Computed values

1. DyNi6Si4 in P-6m2: r2SCAN, from the optical spectrum plasma energy of the free electrons 3.50 eV
2. CuZn7 intermetallic in Fm-3m, cubic: r2SCAN, from the optical spectrum plasma energy of the free electrons 9.63 eV